Computed values

When Cu1 Rb1 S1 (Cmcm) is calculated with r2SCAN+D4, the lowest optical phonon at the zone centre (negative if imaginary) is 44.31 cm⁻¹, the mean electronic relative permittivity is 3.512 and the long-wavelength refractive index (mean over directions) is 1.874.
We ran DFT-HSE06 on Au4 Fr4 S3 Se1 (Imm2) and found that its computed band gap is 2.59 eV.
We ran DFT-PBEsol on Al2 Cu4 Hf1 Zn1 (P4/mmm) and found that its bulk modulus is 136 GPa.
When Mo4 Nb2 Ta1 Ti1 (R-3m) (using the TiTaW2Mo4 cell parameters) is calculated with DFT-PBEsol, the resistivity at 300 K is 8.8 μΩ cm.